Computed values

## Zr6In2Al [P-62m]
r²SCAN results
enthalpy of formation: -0.3 eV/atom

## NbFeP2 [Pnma]
r²SCAN results
enthalpy of formation: -0.7 eV/atom

## LaNi6As4 [P-6m2]
r²SCAN results
enthalpy of formation: -0.5 eV/atom

## NiPd3As8 [R-3]
r²SCAN results
enthalpy of formation: -0.3 eV/atom